Simulation summary

Q: What does HSE06 give for L21 TaCo2Al (-2.25% (001) biaxial strain)?
A: The lowest q = 0 optical phonon frequency ν_opt (minus sign if imaginary) is 200.6 cm⁻¹.